First-principles data

the aqueous equilibrium [Al(H2O)6]³⁺ + NO2⁻ ⇌ [Al(NO2)(H2O)5]²⁺ + H2O, ligand, in any protonation state: nitrite by PBE0-D3(BJ)/SMD//B3LYP-D4 with no outer waters (remark: the same calculation in ωB97M-V/SMD missed its lab check; the method's mean absolute error on like measurements is 8.8 log units) -> log10 of the binding constant at 25 °C 6.8
otherwise clean Si(001)-(2×1) with all first-layer atoms being Ge, reaction GeH3* → GeH2* + H* (decomposition of an adsorbed fragment; the group's H moves to a surface Ge atom that is three or more bonds from its site, and its Ge atom bonds to a surface Ge atom that is two bonds from its site) at the two atoms of one dimer (Ge-GeH3 and Ge-H), surface supercell of 2.36 nm² by r²SCAN+rVV10 (remark: this method missed its lab check on barriers; a state with two lone dangling bonds may have a lower, spin-polarized form) -> activation barrier 1.17 eV, reverse barrier 1.26 eV
Mo_W in a-W$_2$C, arithmetic mean over sites by PBEsol on r²SCAN geometries (remark: not checked against measurements; a learned potential made the glass) -> substitution energy (against bulk Mo and bulk W) -0.27 eV
the gas-phase dissociative electron attachment e⁻ + SiHBr3 → SiBr3 + H⁻ by PBE0-D3(BJ)//ωB97X-D3(BJ) (remark: not checked against measurements) -> thermochemical threshold energy at 0 K 2.93 eV
TiTaN2 in I41/amd, Ru migration by the vacancy mechanism, an ordered alloy, on N's site, paired with a vacancy of N by DFT-r2SCAN (remark: not checked against measurements; activation energies built on it missed their lab check) -> migration barrier (in all three dimensions) 2.12 eV, top of the highest hop in which the guest moves (above the lowest guest-vacancy pair) 2.11 eV
organosilicate glass (SiCOH) with CH2 as a quarter of its bridges (modelled as Si32C16O48H32), reaction Si-O + HBr → Si-Br + H-O of one molecule with one Si-O bond, at the bond with the lowest transition state found by PBE0-D3(BJ) on r²SCAN+rVV10 geometries (remark: barely checked against measurements; the glass is a bond-switching model; probably about 0.2 eV too low, to judge by coupled cluster on molecules; the attacked bond doesn't fully break) -> activation barrier (from the molecule's lowest state beside the bond) 1.08 eV
5-layer stack of WSe2 in AbA BaB CbC BcB CbC stacking, stacking sequence read from the bottom up, capital letters denote anions by r²SCAN+rVV10 (remark: not checked against measurements) -> mean electrostatic potential at layer 2's atoms minus layer 1's (from the bottom) 7.9 mV, electron transfer upward from layer 1 to layer 2 -0.08 ×10¹² cm⁻², mean electrostatic potential at layer 3's atoms minus layer 2's (from the bottom) 47.5 mV, electron transfer upward from layer 2 to layer 3 -1.44 ×10¹² cm⁻², mean electrostatic potential at layer 4's atoms minus layer 3's (from the bottom) 0.2 mV, electron transfer upward from layer 3 to layer 4 0.02 ×10¹² cm⁻²
a-InGaZnO (In:Ga:Zn = 2:2:1), O atom (bonded to 1 In, 1 Ga and 1 Zn at 1.82 to 2.09 Å), pristine structure from quench run 8 by HSE06 on r²SCAN geometries (remark: such values missed their lab check; a learned potential made the glass) -> quadrupole coupling C_Q of ¹⁷O 6.31 MHz
fluorine incorporated in place of oxygen in an amorphous Ga-Zn-O network (Ga-to-Zn ratio of 1 to 5), former O site (4 × Zn, originally 1.90, 1.95, 1.99, 2.06 Å), E$_F$ at CB edge, vs. 1/2 F$_2$ and 1/2 O$_2$ by DFT-HSE06 (remark: a learned potential made the glass; not checked against measurements; one site in one model; includes a lasting rearrangement of the glass) -> formation energy (charge -1) 0.37 eV
NiAl (110), bare, reaction [C6H6N]* + Hf(NMe2)4 → NMe2* + [C6H6N]Hf(NMe2)3 (Hf(NMe2)4 = tetrakis(dimethylamido)hafnium) at a full inhibitor layer of aniline (bound by aniline → C6H6N* + ½ H2; 4.3 per nm²), less one molecule per cell,, cell footprint 0.92 nm², gas pressure set to 10 Pa by transition-state theory on rev-vdW-DF2//r²SCAN+rVV10 (remark: not checked against measurements; crowded by its periodic images; from a constrained structure, not a true saddle; with estimated vibrations) -> log10 of the rate constant of the reaction from the adsorbed state in s⁻¹ (250 °C) -11.4
clean MgO(100) slab, surface Mg atom (bonded to 5 O, and to Cl of the adsorbate; 0.1 Å above the adsorbate-free surface's top heavy atom) beside intact adsorbed MoO2Cl2, surface concentration Γ = 0.71 nm⁻² by r²SCAN+rVV10 (remark: a bond of the surface opens) -> shortest bond length Mg-O 2.02 Å, longest bond length Mg-O 2.19 Å, bond length Mg-Cl (to the adsorbate) 2.56 Å
H interstitial in amorphous In-Ga-Zn-O (In:Ga:Zn = 3:1:1), Ga–H–In bridge in charge state -1, Ga–H 1.67 Å, H–In 1.79 Å, min. H···O separation 2.35 Å by DFT-r2SCAN (remark: a learned potential made the glass; this method's wavenumbers just missed their lab check) -> highest harmonic wavenumber of H 2006 cm-1, Bader charge of H -0.46 e
IrAl(110) slab with one F atom substituted at the Al site 2.2 Å below its Al/Ir-terminated surface by RPBE on rescaled rev-vdW-DF2 geometries (remark: the same calculation in rev-vdW-DF2 missed its lab check on pure metals; metastable, as the impurity lies over 1 eV lower away from the site) -> substitution energy (F taken from gaseous HF minus ½ H2, Al returned to solid Al) 6.16 eV, segregation energy (from the like site 4.4 Å deep, negative if this site is favored) 0.08 eV
adsorbed TiCl$_4$ on amorphous HfO$_2$ at an OH coverage of 6.7 groups per nm², molecularly adsorbed at 0.84 per nm² by rev-vdW-DF2//r²SCAN+rVV10 (remark: not checked against measurements; one small patch, and a learned potential made the glass; a bond of the surface opens) -> adsorption energy (negative if bound) -1.87 eV
OH-covered Cu$_2$O(100) (5.6 bridging OH per nm²), a model for native Cu oxide, reaction O-H* + RuO4 → O-RuO3(OH)*, cell footprint 1.43 nm², gas pressure set to 10 Pa by transition-state theory on r²SCAN+rVV10 (remark: this method missed its lab check on sticking probabilities; a lower path may exist; a structure isn't fully relaxed; an electron probably moves on adsorption; the path was followed in a higher electronic state) -> Arrhenius activation energy of the reaction from the adsorbed state (250 °C) 1.00 eV, log10 of the prefactor of the reaction from the adsorbed state in s⁻¹ (250 °C) 12.5, log10 of the rate constant of the reaction from the adsorbed state in s⁻¹ (250 °C) 2.9, log10 of the forward rate per site in s⁻¹, ignoring the reverse reaction (250 °C) 2.9
OH-terminated amorphous SiO$_2$ (4.1 OH nm⁻²), reaction O-[C6H12BO2]* + MoO2Cl2 → O-MoOCl2(O[C6H12BO2])* at a full inhibitor layer of pinacolborane (bound by HBpin + H* → BC6H12O2* + H2; 2.8 per nm²), less one molecule per cell,, supercell area of 1.45 nm² by rev-vdW-DF2//r²SCAN+rVV10 (remark: not checked against measurements; one patch of a glass that a learned potential made; the slab has a lower form) -> transition-state energy (relative to the separated reactants) 0.99 eV, activation barrier (from the adsorbed state) 1.50 eV, reaction energy (from the separated reactants to the adsorbed products) -0.03 eV
a-In$_2$O$_3$, In atom (neighbours O at 2.02, 2.04, 2.08 and 2.14 Å; nearest metal In at 3.33 Å; 2.19 Å from the defect) at an O vacancy (charge +2; the missing O was bonded to 4 In; nearest metals In at 2.1 Å, In at 2.2 Å, In at 2.9 Å, In at 3.0 Å and In at 3.9 Å) by HSE06 ΔSCF on r²SCAN geometries (remark: not checked against measurements; a learned potential made the glass; without the cell's charged background, about 0.2 eV higher per unit of positive charge) -> core-level In 3d binding-energy shift (relative to its element's mean in the defect-free film) 0.42 eV
Ru(0001) slab with an ordered (2×2) overlayer of O adatoms in threefold hcp positions (¼ monolayer), C atom (in CH3; bonded to 3 H, and to Ru of the surface; one of 2 alike) of reacted GaMe3 (split into CH3Ga (on Ru) and 2 × CH3 (on Ru)), surface concentration Γ = 0.99 nm⁻² by r²SCAN+rVV10 (remark: other products may be lower) -> bond length C-H 1.09 Å, bond length C-Ru (to the surface) 2.14 Å, height above the adsorbate-free surface's top heavy atom 1.0 Å
amorphous Ga-Zn oxide (Ga:Zn = 5:1), Ga atom (neighbours O at 1.84, 1.84 and 1.85 Å; H at 1.57 Å; nearest metal Ga at 3.08 Å; 1.57 Å from the defect) at interstitial H (charge -1; as H on metal; nearest metals Ga at 1.6 Å, Ga at 2.1 Å, Ga at 3.0 Å, Ga at 3.1 Å and Zn at 3.3 Å) by r²SCAN ΔSCF (remark: not checked against measurements; a learned potential made the glass; usually not the lowest form at this charge; includes a lasting rearrangement of the glass; without the cell's charged background, about 0.2 eV higher per unit of positive charge) -> core-level Ga 2p binding-energy shift (relative to its element's mean in the defect-free film) 0.18 eV
wurtzite Al$_{0.75}$Sc$_{0.25}$N co-doped with Ca (4.17% of cation sites) and Si (4.17% of cation sites), zero stress, one Al$_{32}$Sc$_{12}$Si$_2$Ca$_2$N$_{48}$ special quasirandom structure (SQS) by DFT-PBEsol -> longitudinal sound speed along c at open circuit 8.92 km/s
H$_2$ on the (321) surface of molybdenum precovered with 13.5 hydrogen atoms per nm², A = 1.11 nm² by rev-vdW-DF2 (remark: this method missed its lab check on clean surfaces; it may split as it lands) -> change in adsorption energy from the clean surface (positive if weaker) 0.23 eV
substrate-free ZrO$_2$ film 6 cation layers thick, cut parallel to the (001) plane of the monoclinic P21/c crystal, 2 H$_2$O adsorbed on each surface per 27 Å² cell by one-shot HSE06 on r²SCAN+rVV10 orbitals and geometries (remark: not checked against measurements; sensitive to the arrangement of H; the k-mesh can miss a band edge) -> ionisation energy (mean of both faces) 7.21 eV, electron affinity (mean of both faces) 1.79 eV, calculated band gap (counting any surface states) 5.4 eV
wurtzite-phase AlN(0001) layer between two platinum (110) contacts held at the same potential, 8 cation planes thick, fcc Pt strained to fit the film, abrupt single-domain model, at the interface that the polarization points away from by r²SCAN+rVV10 (remark: not checked against measurements; an electrode reconstructed) -> distance from the film's outermost cations to the electrode's first plane 2.45 Å, buckling of the electrode's first plane 0.29 Å, Bader charge of the nearer half of the electrode 1.44 e/nm², mean Bader charge of the film's outermost N -1.97 e, greatest height of the film's N beyond its outermost cations 0.54 Å
cyclo[CH(SiH$_3$)CHCHCHCH](ads) → cyclo[CH(SiH$_2$)CHCHCHCH](ads) + H(ads) over Si-terminated NiSi$_2$ (111) by optB88-vdW//rev-vdW-DF2 (remark: the same calculation in rev-vdW-DF2 missed its lab check) -> activation barrier from the adsorbed reactant 1.55 eV, energy of the transition state relative to the gas-phase reactant 0.18 eV
gaseous HfBr3⁻, singlet, anion of: hafnium tribromide by r²SCAN-D4//ωB97X-D3(BJ) -> electronic energy of the triplet relative to the singlet 0.19 eV
H/4H-SiC(0001) (1 ML, Si on-top sites), band of the antisymmetric deformation of CH3 bonded to Si (6 modes per cell) at the reacting site after the step Si-H* + SiMe3(NMe2) → Si-SiMe3* + HNMe2, simulation cell of 1.0 nm² by DFT-PBEsol (remark: the product may have lower forms) -> harmonic wavenumber (intensity-weighted mean) 1377 cm-1
wurtzite AlN co-doped with Zn (16.7% of cation sites) and Zr (16.7% of cation sites), (0001) film, biaxial strain ε = +1%, one Al$_{32}$Zn$_8$Zr$_8$N$_{48}$ quasirandom cell, no domain walls by DFT-r2SCAN (remark: not checked against measurements) -> piezoelectric constant e33 2.29 C/m², piezoelectric constant e31 -0.58 C/m², piezoelectric constant e15 -0.23 C/m², piezoelectric constant e31,f of a clamped film -1.69 C/m²
amorphous InGaZnO4, Zn atom (bonded to 3 O and 1 H; to 4 O without the defect; 1.67 Å from the defect) at an O vacancy holding one H (charge +1; as H on metal; the missing O was bonded to 2 Ga and 1 Zn; nearest metals Zn at 2.2 Å, Ga at 2.2 Å, Ga at 2.4 Å, Zn at 2.8 Å and Ga at 3.2 Å) by DFT-r2SCAN (remark: not checked against measurements; a learned potential made the glass; without the cell's charged background, about 0.2 eV higher per unit of positive charge; with the core hole its sign may differ) -> initial-state Zn 1s binding-energy shift (relative to its element's mean in the defect-free film) 0.24 eV, initial-state Zn 1s binding-energy shift (relative to the same atom without the defect) 0.06 eV
hexagonal ZnO in P6$_3$mc, WZ, (11$\bar{2}$2)[11$\bar{2}$$\bar{3}$] shear loading, other σ$_{ij}$ = 0 by DFT-PBEsol -> true shear stress (at 1.4% shear strain) 0.64 GPa, true shear stress (at 3.5% shear strain) 1.60 GPa, true shear stress (at 7% shear strain) 3.15 GPa, true shear stress (at 10.5% shear strain) 4.52 GPa, true shear stress (at 14% shear strain) 5.52 GPa, true shear stress (at 16.4% shear strain) 5.82 GPa
a-InGaZnO (In:Ga:Zn = 4:1:1), O atom (bonded to 1 In, 1 Ga and 1 Zn; 2.99 Å from the defect) at interstitial H (charge -1; as a hydroxyl; nearest metals In at 2.4 Å, Zn at 2.6 Å, In at 2.8 Å, In at 2.8 Å and In at 3.1 Å) by HSE06 on r²SCAN geometries (remark: such values missed their lab check; a learned potential made the glass; metals trap two of the electrons, and in HSE06 such forms are almost never as stable as charge +1; includes a lasting rearrangement of the glass) -> quadrupole coupling C_Q of ¹⁷O 4.41 MHz
wurtzite AlN, Co-for-Al substitution ($\mathrm{Co_{Al}}$), lowest-energy configuration for each charge state by DFT-HSE06 (remark: not checked against measurements) -> lowest principal value of the elastic dipole (positive if it expands the crystal) (charge -1, Fermi level at the valence band top) -0.4 eV, middle principal value of the elastic dipole (positive if it expands the crystal) (charge -1, Fermi level at the valence band top) 9.3 eV, highest principal value of the elastic dipole (positive if it expands the crystal) (charge -1, Fermi level at the valence band top) 9.3 eV
wurtzite AlN co-doped with Be (8.33% of cation sites) and Ge (8.33% of cation sites), zero stress, one Al$_{40}$Be$_4$Ge$_4$N$_{48}$ special quasirandom structure (SQS) by DFT-HSE06 (remark: the same calculation in r2SCAN+rVV10 missed its lab check) -> optical permittivity perpendicular to c 4.25, optical permittivity along c 4.45